Simulation summary

Formula	Space group	Theory	Result
Pb2Hf2Ge11O30	P-31m, No. 162	r²SCAN+rVV10	formation energy from the elements -2.02 eV atom⁻¹
ZnPtO2	P4_2/mmc, No. 131	r²SCAN	magnetic moment 0.00 μB per atom